DFT results

ZnN2F2 (C2/m)
functional: r²SCAN+D3(BJ)
formation energy from the elements: -1.5 eV atom⁻¹

InGa2AlSb4 (I-4, No. 82)
functional: vdW-DF-cx
formation energy from the elements: -0.1 eV atom⁻¹

LaInOSe2 (Aem2)
functional: SevenNet-l3i5 (machine-learned potential)
formation energy from the elements: -1.8 eV atom⁻¹

ZrTiN2 (P-6m2, No. 187)
functional: DFT-PBEsol
formation energy from the elements: -1.8 eV atom⁻¹

RhPt4Al5 (P4/mmm, No. 123)
functional: DFT-PBEsol
formation energy from the elements: -1.0 eV atom⁻¹

V2Ru (P4/mmm, No. 123)
functional: DFT (LDA)
formation energy from the elements: -0.3 eV atom⁻¹

TiCu2 (Cmcm, No. 63)
functional: DFT-r2SCAN
formation energy from the elements: -0.1 eV atom⁻¹

Cu2NiI4 (I-42m, No. 121)
functional: MACE-MPA-0 (machine-learned potential)
formation energy from the elements: -0.3 eV atom⁻¹